formula	case	method	remark	cut-off frequency below which phonon modes account for 50% of the lattice heat conduction [THz]	cutoff phonon mean free path for 50% accumulation of κ_lat [nm]
4H-silicon carbide	Ru_C center, 1×10²⁰ cm⁻³ neutral defects on carbon k sites in 4H, relaxation time approximation at 300 K	PBEsol (partly with r2SCAN force constants) + T-matrix and Boltzmann transport	the same calculation in r2SCAN missed its lab check; from a small supercell, whose images affect the defect strongly	4.9	230